First-principles data

When a (100)-oriented surface of orthorhombic Cu2MnSn in Ama2 (d_slab = 4.3 Å) is calculated with GGA-PBE (remark: not the ground state), the work function Φ is 4.21 eV.
When a (001)-oriented film of nickel hydride (NiH) (approximately 9 Å thick) is calculated with LDA, the work function Φ is 5.21 eV.
We ran PBE+D3(BJ) on a (001)-oriented film of lanthanum dicarbide (LaC2) (approx. thickness 13 Å, B instead of the outermost C) and found that its work function Φ is 5.74 eV.
We ran r²SCAN on a (001)-oriented surface of tetragonal selenium monosulfide (SeS) in P4/mmm (d_slab = 11.0 Å) and found that its work function Φ is 5.36 eV.
When a (001)-oriented film of In2Sn (~7 Å slab cut parallel to {110} of the tetragonal parent structure, with Cd occupying the outermost In sites) is calculated with revPBE, the work function Φ is 4.01 eV.
When a (10-10)-oriented surface of hexagonal NbSiC2 in P6_3mc (d_slab = 8.2 Å) is calculated with GGA-PBEsol, the work function Φ is 3.61 eV.
We ran GGA-PBE on Br_Se in a sheet of TiSSe (x_Br = 14.3%) (remark: doubtful) and found that its work function Φ is 5.31 eV.
When the (001) surface of ReSTe in F-43m (5.0 Å film) is calculated with GGA-PBE, the work function Φ is 4.62 eV.
We ran GGA-PBE on a (010)-oriented film of titanium monosilicide (TiSi) (approx. thickness 8 Å, Hf instead of the outermost Ti) and found that its work function Φ is 3.56 eV.
When a (0001)-oriented surface of hexagonal PaPt3 in P6_3/mmc (d_slab = 5.0 Å) is calculated with GGA-PBEsol, the work function Φ is 4.72 eV.
When a 2D form of trigonal ZrSeTe in P3m1 (5L) is calculated with r²SCAN+D3(BJ), the work function Φ is 4.99 eV.
When the (11-20) surface of Ta2C in R-3m (4.6 Å film) is calculated with GGA-PBEsol, the work function Φ is 3.81 eV.